First-principles data

| formula | symmetry | case | method | remark | r_min(Ca–As), charge state q = +1 [Å] | off-center distance of the Ca dopant, charge state +1 [Å] | r_min(Ca–As), charge state q = 0 [Å] | off-center distance of the Ca dopant, charge state 0 [Å] | r_min(Ca–As), charge state q = -1 [Å] | off-center distance of the Ca dopant, charge state -1 [Å] |
|---|---|---|---|---|---|---|---|---|---|---|
| ordered In0.25Al0.75As | P-43m, no. 215 | point defect Ca_In, alloy with an ordered atomic arrangement | DD-RSH-CAM | this charge state isn't settled | 2.79 | 0.31 | 2.77 | 0.31 | 2.74 | 0.02 |